DFT results

Q: What does r2SCAN molecular dynamics give for the recoil ejection of HfF from the surface of a-HfO$_{2}$ with 6.7 OH per nm², modified by swapping OH for F at 1.7 per nm² (outward-normal kick to HfF (5× Hf-O surface bonds, Hf at −3.22 Å relative to the highest atom), 1.19 nm² cell area, 0 K, one trajectory, 17.91 eV recoil, fragment comprising the kicked atoms and ligands that remained bound to them, less any that dissociated) (remark: may be off, as the trajectory didn't conserve energy well; a learned potential made the glass)?
A: The height gained by the departing fragment at t = 13.3 fs is 0.54 Å, the height gained by the departing fragment at t = 26.8 fs is 1.05 Å, the height gained by the departing fragment at t = 41.8 fs is 1.54 Å, the height gained by the departing fragment at t = 58.3 fs is 2.01 Å, the height gained by the departing fragment at t = 77.8 fs is 2.51 Å and the height gained by the departing fragment at t = 101.8 fs is 3.00 Å.